Computed values

Compound & Symmetry & Method & Local magnetic moment on Cr [Bohr magnetons] \\
\hline
hexagonal Ta₃CrS₆ & P6₃22, #182 & r2SCAN & 2.89 \\